At the optB88-vdW//rev-vdW-DF2 level, the decomposition of surface-bound SiH4 to surface-bound SiH3 and H on Mo(110) with 2.9 coadsorbed (CH3)3CN per nm² (supercell area of 1.75 nm²) (remark: not checked against measurements; it may split as it lands; an adsorbed state may be short-lived) shows a ΔE_rxn (species adsorbed separately) of -0.40 eV.